Computed values

In the lab, YScO3 (amorphous) shows a band gap of 6.0 eV (film). We ran HSE03+SOC on yttrium orthoscandate (#148) and found that its calculated Eg is 5.96 eV.
When the (110) facet of Al5GaFe4 (#123) (6.2 Å film) is calculated with DFT (PBEsol), the calculated Eg is 0.00 eV.
We ran hybrid DFT (HSE06) on the (110) facet of Au4HfMg3 (#123) (11.4 Å film) and found that its calculated Eg is 0.00 eV.
When Co4Ir3 (#166) is calculated with DFT (LDA), the calculated Eg is 0.00 eV.